Computed values

DFT (PBEsol) predicts that Ru substituting for Rh in InRhF6 [R-3] (1 in 4) has a calculated energy gap between occupied and unoccupied states of 0.174 eV.
r2SCAN meta-GGA gives a N-on-As substitution (site 2 of 2) in In4P2AsSb [Amm2] (1 of 4 replaced) a calculated energy gap between occupied and unoccupied states of 0.000 eV.
N12 gives neutral Ga on the As site (site 1 of 4) in Ga3In4P3As4 [Cm] (supercell of 42 atoms) a calculated energy gap between occupied and unoccupied states of 0.000 eV.
DFT (PBEsol) gives a neutral vacant Ge site (site 2 of 2) in SnGe2Si13 [P-42m] (supercell of 32 atoms) a calculated energy gap between occupied and unoccupied states of 0.000 eV.
DD-r2SCANH predicts that As substituting for Te (site 2 of 2) in Mg2Cd2STe3 [C2] (1 in 12) has a calculated energy gap between occupied and unoccupied states of 1.287 eV, a total magnetization of the cell of 1 μB and a max. atomic spin moment ms of 0.463 μB.
HSE06 hybrid DFT gives a Cl-on-O substitution in NiFr2O2 [I4/mmm] (1 of 10 replaced) a calculated energy gap between occupied and unoccupied states of 2.544 eV, a total magnetization of the cell of 9 μB and a max. atomic spin moment ms of 1.410 μB.
r2SCAN+D4 gives an Ag-on-Cu substitution in HCuOF [P2_1/c] (1 of 8 replaced) a calculated energy gap between occupied and unoccupied states of 0.764 eV.
r2SCAN+D3(BJ)-ATM gives SnGe11 [P-4m2] a calculated energy gap between occupied and unoccupied states of 0.045 eV.